Computed values

r²SCAN+rVV10 gives a (001)-oriented surface of lead tin telluride PbSnTe2 (space group P4/mmm, No. 123) (remark: perhaps lowered by a distortion) a specific surface energy of 0.42 J m-2.
DFT (PBEsol) predicts that the (311) surface of D03 Fe3Ga (space group Fm-3m) has a specific surface energy of 2.37 J m-2.
r2SCAN meta-GGA gives a (210)-oriented surface of orthorhombic MgSnN2 a specific surface energy of 1.87 J m-2.
r2SCAN meta-GGA predicts that the (10-14) surface of NaInO2 (space group R-3m) has a specific surface energy of 0.79 J m-2.
r2SCAN meta-GGA predicts that the (010) surface of YBO3 (space group Cmcm) has a specific surface energy of 0.97 J m-2.
r²SCAN+rVV10 predicts that a (102)-oriented surface of defect chalcopyrite CdGa2Te4 has a specific surface energy of 0.50 J m-2.
DFT (PBEsol) gives a (312)-oriented surface of tantalum aluminum antimonide Ta6AlSb (space group Pm-3, No. 200) a specific surface energy of 2.30 J m-2.
r2SCAN meta-GGA predicts that the (11-23) surface of Nd2Fe15Al2 (space group R-3m) has a specific surface energy of 1.82 J m-2.